Simulation summary

When Hf4C2TeSe (space group #187) is calculated with SevenNet-l3i5 (machine-learned potential), the volume is 17.0 Å³/atom. We ran HSE on ZnAg2SiSSe3 (space group #8) (Cm order with 50% unlike pairs) and found that its ρ is 5.086 g/cc, its nearest-neighbor distance averaged over all atoms is 2.336 Å, its cell length a is 10.88 Å, its unit-cell edge length b is 8.276 Å, its c-axis lattice parameter is 8.383 Å and its angle between the a and c axes of the conventional cell is 90.68 degrees. We ran HSE on GaAlB4 (space group #71) and found that its computed E_gap is 0.00 eV. We ran GGA-PBEsol on AlMg2SbN4 (space group #31) (-0.75% uniaxial strain along [001]) and found that its computed E_gap is 1.66 eV. When ScKSe2 (space group #156) is calculated with r²SCAN, the computed E_gap is 2.00 eV. We ran r2SCAN+D4 on C5H5FAtN (space group #11) (remark: doubtful) and found that its hole effective mass (harmonic mean over directions) is 2.139 m₀. When PdMnFe2 (space group #225) is calculated with r²SCAN, the near-Fermi-level density of states (DOS, window half-width ≈ 0.2 eV) is 0.876 states/eV per atom, the average Fermi velocity is 3.186 10⁵ m/s, the spin polarization P close to the Fermi level is -67.04 % and the maximum local spin moment is 3.569 Bohr magnetons. When Pd3Sr2Sb4 (space group #115) (on the lattice of Sr2Ni3Sb4) is calculated with PBEsol+SOC, the near-Fermi-level density of states (DOS, window half-width ≈ 0.2 eV) is 0.353 states/eV per atom.